Crystal  Symmetry  System  Functional  Remark  Result  measured
copper vanadium fluoride CuV<sub>2</sub>F<sub>12</sub>  P-1  -  rVV10  -  volume 12.6 Å³ per atom  -
La-Co-Bi compound La<sub>3</sub>CoBi  I4/mcm  (100) facet, 11.2 Å thick film  r2SCAN  -  work function 2.19 eV  -
ordered BaAg<sub>2</sub>Sn<sub>0.5</sub>Ge<sub>1.5</sub>  P-4m2  neutral vacancy on the Sn sublattice (VSn), pure-element reservoirs, 40-atom supercell  r2SCAN+SOC  doubtful  defect formation energy 1.07 eV  -
Ca-Pt-Cu-Al compound Ca<sub>2</sub>Pt<sub>3</sub>CuAl<sub>4</sub>  C222  -  SOGGA11  -  density of states within about 0.4 eV of the Fermi level 0.490 states/eV per atom  -
yttrium iron fluoride YFeF<sub>6</sub>  C2/m  2D sheet, 1-layer slab  HSE06  -  electron affinity 5.08 eV  -
CoTeBr  C2/m  neutral Co antisite on the Te site (CoTe), pure-element reservoirs, 36-atom supercell  r2SCAN  doubtful: it includes the strain energy of another functional's geometry  defect formation energy 2.65 eV  -
rubidium silver selenide RbAgSe<sub>3</sub>  C2/c  Cl on the Se site (ClSe) (4-fold site), substitution level 1/18  PBEsol  -  theoretical widest gap near the Fermi level 0.354 eV; theoretical gap between filled and empty levels 0.000 eV  -
InAlI4  P21/m  -  HSE06  -  theoretical widest gap near the Fermi level 3.462 eV; theoretical gap between filled and empty levels 3.462 eV  -
VNbO4  P-421m  (100) surface, 7.0 Å film  r2SCAN  -  net moment 0.22 μB per atom  -
cadmium telluride CdTe  Pmmn  In on the Cd site (InCd) (site 2 of 2), substitution level 1/12  MVS  -  theoretical widest gap near the Fermi level 1.832 eV; theoretical gap between filled and empty levels 0.000 eV  undoped CdTe (zincblende, F-43m): band gap 1.4 eV
lanthanum aluminum tantalum oxide LaAlTa<sub>2</sub>O<sub>8</sub>  Cm  -  MACE-MPA-0+D3(BJ) (machine-learned potential)  -  bulk modulus 102 GPa  -
cobalt gold silicide Co<sub>2</sub>AuSi<sub>4</sub>  R-3m  Ge on the Si site (GeSi) (10-fold site), substitution level 1/16  PBEsol  -  density of states within about 0.4 eV of the Fermi level 0.399 states/eV per atom  -
lanthanum rhodium phosphide LaRh<sub>2</sub>P<sub>2</sub>  Cmme  Y on the La site (YLa), substitution level 1/6  optB88-vdW  doubtful: it includes the strain energy of another functional's geometry  substitution energy 0.23 eV  -
Y-Pd-In compound Y<sub>2</sub>PdIn<sub>8</sub>  P4/mmm  -  r2SCAN  -  lattice constant a 4.664 Å; lattice constant c 12.02 Å  -
ordered BeGeP<sub>0.5</sub>Sb<sub>1.5</sub>  C2  -  PBEsol  -  bulk modulus 64 GPa  -
ordered NbW<sub>0.2</sub>Mo<sub>0.8</sub>(101)  P4/mmm  12.5 Å thick film  HSE06  doubtful: it includes the strain energy of another functional's geometry  surface energy 3.32 J/m²  -